compound & space group & system & functional & remark & result \\
\hline
BiK$_2$SbF$_{12}$ & Cmmm & - & PBE+D3(BJ) & - & calculated direct band gap 3.325 eV \\
CoCu & P63/mmc & +1% biaxial strain in the (0001) plane & MACE-MPA-0 (machine-learned potential) & - & volume 11.6 Å³ per atom \\
Pb3Ge5 & C222 & - & SevenNet-l3i5 (machine-learned potential) & without LO-TO splitting & highest phonon wavenumber at q = 0 (without LO–TO splitting) 160 1/cm \\
AgLiCSe$_3$ & Cc & - & MACE-MPA-0 (machine-learned potential) & - & bulk modulus K 25 GPa \\